## ScMn4Al8 (I4/mmm)
r2SCAN results
interband ε2 (0.5 eV): 66
interband ε2 (0.75 eV): 49
interband ε2 (1 eV): 42
interband ε2 (1.25 eV): 34
interband ε2 (1.5 eV): 29
interband ε2 (2 eV): 23